Calculated properties

When Zn2Al2Se5 in P-3m1, #164 is calculated with rVV10, the hole mass (harmonic mean over directions) is 0.595 m_e, the shear modulus (Hill average) is 20.05 GPa, the Young's modulus (Hill average) is 51.78 GPa, the elastic constant C11 is 92.35 GPa and the elastic constant C12 is 36.63 GPa.

When Ga5As4P in Imm2, #44 is calculated with PBEsol, the hole mass (harmonic mean over directions) is 0.109 m_e, the shear modulus (Hill average) is 45.09 GPa, the Young's modulus (Hill average) is 111.9 GPa, the Poisson's ratio (Hill average) is 0.241 and the Vickers hardness (empirical estimate) is 6.808 GPa.

We ran LDA on Li2BaSrSb2 in P-4m2 and found that its hole mass (harmonic mean over directions) is 0.958 m_e.

We ran GLLB-SC on MgCd3STe3 in P3m1, #156 and found that its hole mass (harmonic mean over directions) is 0.311 m_e.

We ran r2SCAN on Li2AcAlTeSe2S in P1, #1 and found that its hole mass (harmonic mean over directions) is 0.662 m_e, its highest zone-centre vibration of the computed cell is 432.6 cm⁻¹ and its energy of mixing from Li2AcAlSe3S and Li2AcAlTe3S in the Cm structure is 9.271 meV/atom.

We ran PBEsol on BaCaAsBr in R-3m, #166 (remark: doubtful: two programs disagree under PBEsol) and found that its hole mass (harmonic mean over directions) is 4.482 m_e.

When K6Cu2IBr3 in C2 is calculated with PBEsol (remark: doubtful), the hole mass (harmonic mean over directions) is 2.047 m_e.

When Al3P2As in I-4m2, #119 is calculated with r2SCAN, the hole mass (harmonic mean over directions) is 0.332 m_e.

When AuBS2 in I-42d, #122 is calculated with r2SCAN, the hole mass (harmonic mean over directions) is 0.660 m_e.

We ran PBEsol on BeCdZnS3 in Cm and found that its hole mass (harmonic mean over directions) is 0.454 m_e, its shear modulus (Hill average) is 33.72 GPa, its Young's modulus (Hill average) is 88.23 GPa, its Poisson's ratio (Hill average) is 0.308 and its longitudinal speed of sound in a polycrystal is 5.416 km/s.

We ran HLE16 on Cs3KAg2As2 in Pm and found that its hole mass (harmonic mean over directions) is 2.723 m_e.

When LiAgZnSiSe4 in I-4, #82 is calculated with r²SCAN-L, the hole mass (harmonic mean over directions) is 0.933 m_e.